{"formula": "Sn2Ge3", "sg": "C2/m", "case": "B substituting for Ge (site 2 of 3), 1 in 18", "xc": "DFT (LDA)", "remark": "doubtful: it includes the strain energy of another functional's geometry", "substitution energy [eV]": 1.5}
{"formula": "Cu3Nb4", "sg": "Cmmm", "case": "point defect Hf_Nb (15-fold site), on 1 of 16 sublattice sites", "xc": "DFT (PBEsol)", "substitution energy [eV]": -0.4}
{"formula": "gamma-GaSe", "sg": "R3m", "case": "Al substituting for Se (site 2 of 2), 1 in 14", "xc": "DFT (LDA)", "remark": "doubtful: it includes the strain energy of another functional's geometry", "substitution energy [eV]": 3.4}
{"formula": "CuCa4", "sg": "P-1", "case": "point defect Ag_Cu, on 1 of 6 sublattice sites", "xc": "r2SCAN+SOC", "remark": "doubtful: it includes the strain energy of another functional's geometry", "substitution energy [eV]": -0.5}